Task: estimate the PBEsol result for a neutral Mg monovacancy (V(Mg)) in Ba2SrMgO (No. 123) (pure-element reservoirs, 30-atom supercell).
Answer: defect formation energy 0.93 eV

Task: estimate the PBEsol result for Mo2InGaO8 (Imm2).
Answer: formation energy per atom -1.85 eV/atom

Task: estimate the PBEsol result for Ta4Mo3Ir (No. 47).
Answer: density of states within about 0.4 eV of the Fermi energy 0.535 states/eV per atom

Task: estimate the LAK result for a Rb atom occupying a Cs lattice site (Rb(Cs)) in cubic CsK2Sb (1 out of 8) (remark: doubtful: it includes the strain energy of another functional's geometry).
Answer: substitution energy E_sub 0.07 eV

Q: What does PBEsol give for a Cu atom occupying a Pd lattice site (Cu(Pd)) in Mg2PdO4 (No. 65) (1 out of 4)?
A: The cell spin magnetic moment is 1 Bohr magnetons and the max. atomic spin moment ms is 0.403 Bohr magnetons.

Q: What does optB88-vdW give for a slab cut parallel to the (101) plane of Ca3W2N6 (≈8-Å-thick layer with the outermost N substituted by P, indices in the ordered crystal's lattice basis)?
A: The ionization potential is 5.32 eV.

Q: What does BEEF-vdW give for Ta3W2N5 (P-6m2)?
A: The density of states within about 0.4 eV of the Fermi energy is 0.372 states/eV per atom.

Task: estimate the HSEsol result for CaIrNi (No. 12).
Answer: density of states within about 0.4 eV of the Fermi energy 0.467 states/eV per atom

Task: estimate the r2SCAN result for the (100) surface of Pt4Ni3Ga (I4/mmm) (3.8 Å film).
Answer: computed band-gap energy 0.00 eV

Q: What does r2SCAN give for Ca4CuAg3Te4F4 (No. 121)?
A: The CBM effective mass is 0.26 m_0.

Task: estimate the OFR2 result for Lu3In5 (No. 65) (remark: doubtful: it includes the strain energy of another functional's geometry).
Answer: formation energy per atom -0.43 eV/atom

Q: What does r2SCAN+SOC give for Au2Ag7Ga2 (0 1 0) (No. 12) (8.0 Å thick film) (remark: doubtful: it includes the strain energy of another functional's geometry)?
A: The specific surface energy is 1.13 J/m².

Q: What does HISS give for Hf2TiNbN4 (11-20) (No. 160) (7.8 Å thick film)?
A: The computed band-gap energy is 0.00 eV.

Q: What does PBEsol give for NbWGe4 (C2/m)?
A: The volume per atom is 15.4 Å3/atom.

Task: estimate the MACE-MPA-0 (machine-learned potential) result for MgAg2TiSe4 (1 0 0) (No. 82) (11.8 Å thick film).
Answer: specific surface energy 0.26 J/m²

Q: What does LDA give for KGdS2 (11-20) (No. 166) (8.1 Å thick film) (remark: doubtful: it includes the strain energy of another functional's geometry)?
A: The specific surface energy is 0.85 J/m².